Calculated properties

Mo2 Si3 Ti1 [Amm2] | r²SCAN | softest optical mode frequency at q = 0 (negative if unstable) 113.4 cm-1
Br6 Rb1 Sc1 Zn1 [P312] | MACE-MPA-0 (machine-learned potential) | softest optical mode frequency at q = 0 (negative if unstable) 36.87 cm-1
Ag1 Ca1 Si3 [I4mm] | GGA-PBEsol | softest optical mode frequency at q = 0 (negative if unstable) 92.28 cm-1 | ρab (phonon-limited, 300 K) 17.04 uOhm cm | phonon resistivity ρph parallel to c at room temperature 81.42 uOhm cm | electron-phonon mass enhancement parameter λ 0.619 | 300 K electron mean free path 7.664 nm
Cd3S2Se [Immm] | r²SCAN | softest optical mode frequency at q = 0 (negative if unstable) 61.86 cm-1
In2GaAsP2 [Cm] | PET-OMat-S (machine-learned potential) | softest optical mode frequency at q = 0 (negative if unstable) 40.64 cm-1
LaIr5Al2 [I4/mmm], on the lattice of LaPt5Al2 | GGA-PBEsol | softest optical mode frequency at q = 0 (negative if unstable) 29.92 cm-1
B1 N2 Na2 Rb1 [I4/mmm] | PET-MAD-S 1.6 (machine-learned potential) | softest optical mode frequency at q = 0 (negative if unstable) 112.2 cm-1
delta-AuSn [P6_3/mmc], +1% uniaxial deformation along [0001], cell otherwise fixed | r²SCAN | softest optical mode frequency at q = 0 (negative if unstable) 48.36 cm-1